## Mg2NbN3 (space group C2/c, #15), Mg antisite on the Nb site (Mg_Nb)
hybrid DFT (HSE06) results
charge-state transition level (3−/2−) referenced to the VBM: 0.92 eV
charge-state transition level (3−/2−) under the CBM: 1.39 eV